crystal; space group; system; functional; result
Ag2InSe2S; Cc; (010) surface, 12.5 Å film; r2SCAN meta-GGA; surface energy 0.41 J/m²
Ti4TaN4; I4/m, No. 87; -; r2SCAN meta-GGA; "lattice constant a 6.682 Å; lattice constant c 4.284 Å; density 7.440 g/cm³; mean distance to the nearest neighbour 2.081 Å; shortest distance between two atoms 2.074 Å"
WMn2Si; Cmmm; -; BEEF-vdW; volume 12.2 Å³ per atom
TiRuIrAl; -; (110) slab, ≈11-Å-thick layer; HSE06 hybrid DFT; calculated band gap 0.00 eV